DFT results

BiSbSe5Sn2(010) (Cm, No. 8), 5.8 Å slab; DFT-PBEsol; EA: 3.68 eV
rubidium scandium oxide (RbScO2), (110) slab, thickness: approx. 10 Å, indexing: ordered cell, substitution: Cs for outermost Rb; DFT (LDA); EA: 1.72 eV
silver copper tin telluride (AgCuSnTe3) (P2_1/m, No. 11), (010) slab, 4.3 Å slab; DFT-r2SCAN; EA: 4.47 eV
AsMgPSi(010) (Cc, No. 9), 8.3 Å slab; SCAN; EA: 4.26 eV
rubidium silver iodide (RbAgI2) (I-4m2, No. 119), (100) slab, 9.0 Å slab; DFT-r2SCAN; EA: 2.67 eV
layered perovskite F4K2Ni(001), 13.0 Å slab; sX-LDA (remark: not the ground state); EA: 0.72 eV
NaLi2AgI4 (I-42m), (100) surface, 9.9 Å film; DFT-HSE06; EA: 3.20 eV
magnesium tin oxide (MgSn3O4), neutral tin vacancy (site 1 of 2) in a sheet, 32-site supercell; DFT-PBEsol (remark: doubtful); EA: 4.63 eV
mercury zinc selenide (HgZnSe2), (100) slab, ~11 Å thick ({10-10} of the parent hexagonal lattice); PBEsol+D3(BJ); EA: 4.32 eV
InBiTe2 (R3m), (11-20) surface, 8.8 Å film; DFT-PBEsol; EA: 3.86 eV
intermetallic SrCaSn(110) (F-43m, No. 216), 8.2 Å slab; DFT-r2SCAN; EA: 3.01 eV
ClI2InPb (Cmcm, No. 63), 2D sheet, 3 monolayers; DFT-PBEsol; EA: 3.36 eV
cadmium zinc sulfide (CdZnS2) (Pmc2_1, No. 26), (110) slab, 10.2 Å slab; HISS; EA: 3.64 eV
barium ruthenium platinum oxide (BaRuPtO6) (P312, No. 149), (11-20) slab, 7.9 Å slab; DFT-HSE06; EA: 5.00 eV
perovskite GaO3Y(100), 11.1 Å slab; HISS; EA: 2.67 eV
AsO3Sb, neutral arsenic on the antimony site in a sheet, 30-site supercell; DFT-PBEsol (remark: doubtful); EA: 2.07 eV
lithium zirconium oxide (Li2ZrO3) (Cmmm, No. 65), (100) slab, 4.2 Å slab; HSEsol; EA: 1.13 eV
sodium silver cadmium selenide (NaAgCdSe2) (P3m1, No. 156), (11-20) slab, 8.7 Å slab; rMS-RPBEl; EA: 3.35 eV
GeO4Sr2(110) (P2_1/m, No. 11), 7.9 Å slab; DFT-HSE06; EA: 1.13 eV
CdSbO2Cl (P21/m), (110) surface, 13.2 Å film; DFT-PBEsol; EA: 3.76 eV
CKNO(11-20) (R3m, No. 160), 10.4 Å slab; DFT-r2SCAN; EA: 0.93 eV
Re2SSe2Te (P-1, No. 2), 2D sheet, 2 monolayers; LAK; EA: 3.91 eV
copper indium telluride (CuInTe2) (Pmn2_1, No. 31), (100) slab, 6.6 Å slab; DFT-r2SCAN; EA: 4.16 eV
rubidium palladium selenide (Rb2PdSe2) (Immm, No. 71), (100) slab, 3.8 Å slab; DFT-HSE06; EA: 3.36 eV